DFT results

At the r²SCAN+rVV10 level, a (130)-oriented orthorhombic CuBi2KS4 surface (Cmc21) shows a surface energy γ of 0.39 J/m^2.
At the GGA-PBEsol level, a (10-1)-oriented monoclinic La6As5Se surface (C2/m) shows a surface energy γ of 0.66 J/m^2.
At the r²SCAN level, a (710)-oriented monoclinic Au5Cu9 surface (C2/m) shows a surface energy γ of 1.21 J/m^2.
At the r²SCAN level, a (111)-oriented cubic Ag26SrF27 surface (Fm-3m) shows a surface energy γ of 0.48 J/m^2.
At the r²SCAN level, a (010)-oriented orthorhombic Y8Si11 surface (Imm2) shows a surface energy γ of 1.09 J/m^2.
According to r²SCAN+U+rVV10, a (111)-oriented monoclinic WHf2O6 surface (C2/m) has a surface energy γ of 1.39 J/m^2.
According to r²SCAN, a (0001)-oriented rhombohedral MoY6O12 surface (R-3) has a surface energy γ of 0.86 J/m^2.
According to r²SCAN, the (011) surface of Ni3O2(BO3) (Pbam) has a surface energy γ of 1.39 J/m^2.
At the r²SCAN level, a (100)-oriented orthorhombic AlGaMg surface (Pnma) shows a surface energy γ of 0.83 J/m^2.
At the r²SCAN level, the (11-20) surface of Sn4GeTe4Se (R3m) shows a surface energy γ of 0.27 J/m^2.
According to r²SCAN, a (111)-oriented orthorhombic FeScB4 surface (Pbam) (nonmagnetic calculation) has a surface energy γ of 2.90 J/m^2.
At the r²SCAN+rVV10 level, a (210)-oriented tetragonal NbHfN2 surface (P4/mmm) shows a surface energy γ of 2.19 J/m^2.
According to r²SCAN, a (110)-oriented tetragonal MoTa4Sb4 surface (I4/m) has a surface energy γ of 0.72 J/m^2.
At the r²SCAN+rVV10 level, a (001)-oriented tetragonal TaYGeH surface (P4/nmm) shows a surface energy γ of 1.62 J/m^2.
According to r²SCAN, a (211)-oriented C15b Ni4MgGd surface has a surface energy γ of 1.84 J/m^2.
According to r²SCAN+rVV10, a (01-12) slab of trigonal discandium carbide (Sc2C) (P-3m1) has a surface energy γ of 1.41 J/m^2.
According to r²SCAN+rVV10, the (310) surface of KRh4As12 (Im-3) has a surface energy γ of 1.20 J/m^2.
According to r²SCAN, the (100) surface of MgCdBr4 (I-4) has a surface energy γ of 0.10 J/m^2.
According to r²SCAN, a (010)-oriented orthorhombic TaTi2C3 surface (Pnma) has a surface energy γ of 1.73 J/m^2.
According to r²SCAN, the (112) surface of Sm2Ru5Ga9 (I4/mmm) has a surface energy γ of 1.54 J/m^2.
At the r²SCAN level, a (001)-oriented triclinic MoHg3Mg8S12 surface (P1) shows a surface energy γ of 0.47 J/m^2.
At the r²SCAN level, a (1-12)-oriented triclinic ordered Sr0.5Ca1.5LaSbO6 surface (P1) shows a surface energy γ of 1.22 J/m^2.
According to r²SCAN, a (3-1-21)-oriented rhombohedral AlRu4Ge3 surface (R3) has a surface energy γ of 2.09 J/m^2.
At the r²SCAN level, a (100)-oriented tetragonal Ti2Ca2BaO7 surface (I4/mmm) shows a surface energy γ of 1.07 J/m^2.